DFT results

hydroxylated monoclinic ZrO2(-111) surface (4.5 bridging OH/nm²), surface Zr atom (bonded to 6 O, and to N of the adsorbate; 1.4 Å below the adsorbate-free surface's top heavy atom) beside intact adsorbed Hf(NMe2)4, adsorption density 0.75 nm⁻² / r²SCAN on r²SCAN+rVV10 geometries (remark: a bond of the surface opens) / Bader charge of Zr (ground state) 2.65 e / Bader charge of Zr (with the core hole, counting its charge) 2.67 e